Computed values

r2SCAN meta-GGA predicts that Y$_2$Ni$_4$PtGe$_3$ (#115) has a bare Drude plasma energy of 4.44 eV, a smallest principal Drude plasma energy ħω_p of 3.08 eV, a lowest plasmon frequency of 15.71 eV, a Q$_{LSP}$ (−ε′/ε″) at 633 nm of 0.30, an opaque-surface solar absorptance α$_{sol}$ of 39 % and a VLT (10 nm film) of 31 %.
r2SCAN meta-GGA gives CaMgPd$_2$Al$_2$ (#164) a bare Drude plasma energy of 6.20 eV, a smallest principal Drude plasma energy ħω_p of 4.39 eV, a lowest plasmon frequency of 2.68 eV, a width of the transparency window above the plasmon of 0.00 eV, a Q$_{LSP}$ (−ε′/ε″) at 633 nm of 1.1 and an opaque-surface solar absorptance α$_{sol}$ of 28 %.
r2SCAN meta-GGA gives Ca$_2$Au$_3$Al$_4$Sn (#115) a bare Drude plasma energy of 5.34 eV, a smallest principal Drude plasma energy ħω_p of 4.18 eV, a lowest plasmon frequency of 13.10 eV, a Q$_{LSP}$ (−ε′/ε″) at 633 nm of 0.13, an opaque-surface solar absorptance α$_{sol}$ of 36 % and a VLT (10 nm film) of 27 %.
r2SCAN meta-GGA gives Ag3AuZn2 (C2/m) a bare Drude plasma energy of 7.38 eV, a smallest principal Drude plasma energy ħω_p of 6.49 eV, a Q$_{LSP}$ (−ε′/ε″) at 633 nm of 2.4, an opaque-surface solar absorptance α$_{sol}$ of 16 %, a VLT (10 nm film) of 40 % and an energy width ΔE of the hyperbolic window of 0.00 eV.
r2SCAN meta-GGA predicts that IrPt$_3$Ge$_4$ (#6) has a bare Drude plasma energy of 3.50 eV, a smallest principal Drude plasma energy ħω_p of 2.93 eV, a lowest plasmon frequency of 19.28 eV, an opaque-surface solar absorptance α$_{sol}$ of 50 %, a VLT (10 nm film) of 22 % and an energy width ΔE of the hyperbolic window of 0.00 eV.
r2SCAN meta-GGA gives SrRhPdSn$_2$ (#129) a bare Drude plasma energy of 4.32 eV, a smallest principal Drude plasma energy ħω_p of 3.37 eV, a lowest plasmon frequency of 12.29 eV, a Q$_{LSP}$ (−ε′/ε″) at 633 nm of 0.64, an opaque-surface solar absorptance α$_{sol}$ of 38 % and a VLT (10 nm film) of 37 %.
r2SCAN meta-GGA predicts that Nb$_2$WCr (#123) has a bare Drude plasma energy of 6.43 eV, a smallest principal Drude plasma energy ħω_p of 6.31 eV, a lowest plasmon frequency of 13.67 eV, an opaque-surface solar absorptance α$_{sol}$ of 36 %, a VLT (10 nm film) of 18 % and an energy width ΔE of the hyperbolic window of 0.00 eV.
r2SCAN meta-GGA predicts that SrPd$_5$As$_3$ (#63) has a bare Drude plasma energy of 2.63 eV, a smallest principal Drude plasma energy ħω_p of 2.20 eV, a lowest plasmon frequency of 12.74 eV, a Q$_{LSP}$ (−ε′/ε″) at 633 nm of 0.29, an opaque-surface solar absorptance α$_{sol}$ of 43 % and a VLT (10 nm film) of 32 %.